- C14N2H6SeO (space group P1): mTASK electron effective mass m* 0.44 m_0
- C14H12O8S4 (space group P-1): r²SCAN+D3(BJ) (remark: doubtful) electron effective mass m* 3.18 m_0
- Al2ScYN4 (space group I-4m2): optB86b-vdW (remark: doubtful) electron effective mass m* 0.37 m_0
- TaNa3S4 (space group I-42m): HSE06 hybrid DFT electron effective mass m* 1.02 m_0
- GeCl2F3I (space group Cmce), P = 0.5 GPa: r²SCAN+D3(BJ) (remark: doubtful) electron effective mass m* 1.02 m_0
- C2H6Hg (space group P21/c), P = 0.5 GPa: r²SCAN+rVV10 electron effective mass m* 0.81 m_0
- CaIn2GeCl6 (space group R3): r2SCAN meta-GGA electron effective mass m* 0.91 m_0
- CH3Cl (space group P21/c): HSE06+D3(BJ) (remark: doubtful: the cells may differ in a second way, such as a distortion that only some of them made, so their differences needn't come from the stated change) electron effective mass m* 2.37 m_0
- SrSiVSbO8 (space group P3): DFT (PBEsol) electron effective mass m* 0.74 m_0
- C4O2Se4 (space group P21/c), (010) plane strained biaxially by +1.5%, remaining dimensions unchanged: PBEsol+D3(BJ) electron effective mass m* 3.49 m_0
- Sr2As2O2Se3 (space group C2/m): r2SCAN meta-GGA (remark: doubtful) electron effective mass m* 0.32 m_0
- Sr3Sb2O8 (space group R-3m): mBJ electron effective mass m* 0.51 m_0